Calculated properties

AlN, Mn on the Al site by r2SCAN meta-GGA → Bader charge of the Mn atom (defect charge +2) 1.70 e, Bader charge of the Mn atom (defect charge +1) 1.63 e, Bader charge of the Mn atom (defect charge 0) 1.50 e, Bader charge of the Mn atom (defect charge -1) 1.28 e
substitutional Mn on the W site with an adjacent H adatom in freestanding single-layer 2H-WS₂ by HSE06 hybrid DFT (remark: such sites, shapes and spins missed their lab check) → Bader charge of the Mn atom (charge -1) 1.15 e, distance from the H atom to its nearest neighbour, S (charge -1) 1.35 Å, height of the H atom above the sheet's outer atomic plane (charge -1) 1.09 Å, Bader charge of the H atom (charge -1) 0.00 e, net spin moment (charge -2) 4 μB, distance from the Mn atom to its nearest neighbour, S (charge -2) 2.30 Å